First-principles data

Q: What does r2SCAN+rVV10 give for Cl6LiRbTc [P-31c]?
A: The energy separation to the next valence band of the same spin is 0.00 eV.

Q: What does r2SCAN+rVV10 give for ITaTe4 [P-1]?
A: The in-plane electron mass is 0.66 m0, the me* (DOS) is 2.0 m0, the effective conduction band density of states (300 K) is 7.2e+19 cm^-3, the energy difference between the first and second conduction bands is 0.64 eV, the hole effective mass mp* is 0.72 m0 and the hole effective mass parallel to the layers is 0.57 m0.

Q: What does r2SCAN give for Rh3Si5U2 [Ibam]?
A: The theoretical VBM–CBM gap is 0.00 eV.

Task: estimate the r2SCAN result for PdCuAl2 [Fm-3m].
Answer: abs. cross section per particle volume (small sphere in water, 400–700 nm) 15 μm²/μm³ and abs. cross section per particle volume (small sphere in water, 700–1350 nm) 8.5 μm²/μm³